First-principles data

Be2Si2As3P (C2) / DFT-r2SCAN / formation energy -0.33 eV atom⁻¹
tetragonal Li3Mg13Al13As4Se8S20 (P-42m, tetragonal) / DFT-r2SCAN / cell volume per atom 23.0 Å³/atom
Ti4Al3Si (Pmma) / DFT-r2SCAN / total magnetic moment per atom 0.00 Bohr magnetons per atom
cubic BiCu3Al4O12 (Im-3, cubic) / DFT-r2SCAN / total magnetic moment per atom 0.00 Bohr magnetons per atom
monoclinic PdGa5Al3O14(0 0 1) (Cm, monoclinic) / DFT-r2SCAN / surface energy per unit area 1.54 J m⁻²
orthorhombic Ti3Cr2Si3 (Cmcm, orthorhombic) / DFT-r2SCAN / largest local moment 2.32 μ_B / saturation magnetization 0.00 T / unsigned degree of spin polarisation at EF 0.00 % / energy of the lowest non-ferromagnetic order relative to the ferromagnetic state -5 meV per magnetic atom
orthorhombic TiO2 (Pbcn, orthorhombic), ion: O, by: vacancy, directions: 1 / HSE06 (on a learned potential's structures, which DFT didn't relax again where its forces were small, with any size correction from that potential's own relaxations, and in HSE06's lattice) / HSE06 migration energy for vacancy-mediated O diffusion along the most favorable pathway 1.30 eV
Ag2CdSiTe3Se (Cm) / DFT-HSE06 / calculated Eg^dir 1.14 eV
triclinic SrLaTaO4F2 (P-1, triclinic) / DFT-r2SCAN / D_calc 6.42 g cm⁻³ / ΔE vs. competing phases 40 meV/atom / cohesive energy of the solid 6.70 eV atom⁻¹
orthorhombic Zn2ScTi2TaO10 (Pbcm, orthorhombic) / r2SCANh / total magnetic moment per atom 0.00 Bohr magnetons per atom
tetragonal Cs5Ge3 (P-4b2, tetragonal) / DFT-r2SCAN / cell volume per atom 66.5 Å³/atom
Mo6NiZn3N2 (P1) / DFT-r2SCAN / total magnetic moment per atom 0.00 Bohr magnetons per atom
tetragonal AgHg2AlO4 (P-421c, tetragonal) / r2SCAN+rVV10 / formation energy -1.22 eV atom⁻¹
tetragonal Hf24Os30Ga11 (I4/m, tetragonal) / DFT-r2SCAN / D_calc 16.86 g cm⁻³ / ΔE vs. competing phases 3 meV/atom / cohesive energy of the solid 7.21 eV atom⁻¹ / density of states at the Fermi level 0.07 per eV per atom
rhombohedral CoS (R3m, rhombohedral) / DFT-r2SCAN / incompressibility 137 GPa
tetragonal La2HgO2Te2 (P42/nmc, tetragonal) / DFT-HSE06 / calculated band gap Eg 1.50 eV
trigonal YF3 (P-3c1, trigonal) / DFT-r2SCAN / total magnetic moment per atom 0.00 Bohr magnetons per atom
InGa14Sb3As12 (I-4) / r2SCAN+rVV10 / formation energy -0.37 eV atom⁻¹
hexagonal Y3CuSiSe7(20-21) (P63, hexagonal) / DFT-r2SCAN / surface energy per unit area 0.61 J m⁻²
orthorhombic Pt2PdSi(1 1 1) (Pnma, orthorhombic) / DFT-r2SCAN / work function φ 5.06 eV
trigonal Th2ZrO6 (P-3m1, trigonal) / DFT-r2SCAN / cell volume per atom 13.4 Å³/atom
orthorhombic SrSi(BO3)2 (Ibam, orthorhombic) / DFT-r2SCAN / total magnetic moment per atom 0.00 Bohr magnetons per atom
Ti6O7 (R-3) / DFT-r2SCAN / D_calc 5.09 g cm⁻³ / ΔE vs. competing phases 118 meV/atom / cohesive energy of the solid 6.52 eV atom⁻¹ / density of states at the Fermi level 0.50 per eV per atom
AgNO3 phase II / r2SCAN+rVV10 / formation energy -0.34 eV atom⁻¹ [measured: formation enthalpy = -124.4 kJ/mol, or -0.2579 eV/atom (298 K)]
tetragonal FeNiPt2(1 1 1) (P4/mmm, tetragonal), sites: 1 / RPA, on RPBE's structures / E_ads(H) from the RPA -0.43 eV
orthorhombic Ta2WCo3Ga2As(3 0 1) (C222, orthorhombic), NM calculation / DFT-r2SCAN / work function φ 4.48 eV
tetragonal BaInSe (P4/nmm, tetragonal) / DFT-HSE06 / calculated band gap Eg 0.00 eV
hexagonal LaNiSb(11-24) (P63/mmc, hexagonal), NM calculation / DFT-r2SCAN / work function φ 3.13 eV
trigonal InGa6Sb29 (P3m1, trigonal) / r2SCAN+rVV10 / calculated band gap Eg 0.00 eV
orthorhombic Cs2Co3Ga13(0 0 1) (Pmma, orthorhombic), NM calculation / r2SCAN+rVV10 / work function φ 1.39 eV
trigonal RhPt2SnBi2 (P-3m1, trigonal), neutral vacant platinum site (Va_Pt), Pt-rich conditions / r2SCAN+rVV10 / ΔEf 0.29 eV
rhombohedral BiInO3 (R-3, rhombohedral) / vdW-DF3-opt2 / D_calc 8.47 g cm⁻³ / ΔE vs. competing phases 61 meV/atom